DFT results

r2SCAN meta-GGA run on Sc₉C₂S₈ in P1̄ finished: volume = 17.4 Å³ per atom